Computed values

crystal  system  method  remark  result
β-silicon nitride  (v$_\text{N}$ + H$_\text{i}$) complex, charge -1, spin 1/2, on the N site with 3 Si at a mean 1.74 Å, about C1 symmetry, nucleus: Si with 4 N at 1.73 to 1.74 Å, 3.08 Å from the atom with the most spin  PBEsol on HSE06 geometries  this charge is never the stable one; the isotropic part lacks core polarization  ²⁹Si Fermi contact term -52.8 MHz; anisotropic HF interaction constant b for ²⁹Si (defined by A∥ = a + 2b) -2.85 MHz
regular Si-O bond near the interface of nitrided SiO2 on 4H-SiC(11-20)  0.7 Å into the amorphous SiO2 from interface 1, total charge 0, reaction: Si-O + H2O → Si-OH + H-O  HISS  one path at one site in one model; may include a change elsewhere in the stack; not checked against measurements  energy of the reaction-path starting point relative to the neutral site and H$_2$O at infinite separation 0.82 eV; energy of the transition state with respect to the neutral site plus free H$_2$O 2.30 eV; ΔE$_{FS}$ vs. neutral site + H$_2$O(g) 1.96 eV